{"formula": "Ta2N", "sg": "P-31m", "case": "Au migration by the vacancy mechanism, on Ta's site, paired with a vacancy of Ta", "xc": "r2SCAN", "remark": "this method missed its lab check", "activation energy of diffusion at a fixed vacancy concentration [eV]": 3.41}
{"formula": "ZrN", "sg": "Fm-3m", "case": "Co migration by the vacancy mechanism, on Zr's site, paired with a vacancy of Zr", "xc": "PBEsol on r2SCAN geometries", "remark": "the same calculation in r2SCAN missed its lab check", "activation energy of diffusion at a fixed vacancy concentration [eV]": 2.53}
{"formula": "titanium(III) nitride", "sg": "Fm3̄m", "case": "vacancy-mediated copper diffusion, on the Ti sublattice, in a pair with one Ti vacancy", "xc": "r2SCAN", "remark": "this method missed its lab check", "activation energy of diffusion at a fixed vacancy concentration [eV]": 2.94}
{"formula": "ruthenium monoaluminide", "sg": "Pm3̄m", "case": "vacancy-mediated platinum diffusion, on the Al sublattice, in a pair with one Al vacancy", "xc": "RPBE on r2SCAN geometries", "remark": "the same calculation in r2SCAN missed its lab check; a lower, disordered structure isn't counted; a structure wasn't relaxed in its final electronic state; an upper bound; the vacancy wasn't relaxed in its final electronic state", "activation energy of diffusion at a fixed vacancy concentration [eV]": 2.65}